{"compound": "GdPt3", "space_group": "No. 194", "method": "r2SCAN", "largest local moment [μB]": 7.01, "saturation magnetisation μ_0M_s [T]": 0.00, "modulus of the electron spin polarization P(EF) [%]": 0.0, "energy advantage of parallel spin alignment over the best alternative arrangement [meV per magnetic atom]": -3}
{"compound": "AcO6Ra2Ta", "space_group": "No. 146", "method": "r2SCANh", "magnetic moment [μB per atom]": 0.00}
{"compound": "GeLu2O6Zn", "space_group": "No. 14", "method": "HSE06", "computed bandgap energy [eV]": 5.29}
{"compound": "Br2NbS2", "space_group": "No. 12", "method": "r2SCAN+rVV10", "V/N [Å3/atom]": 24.3}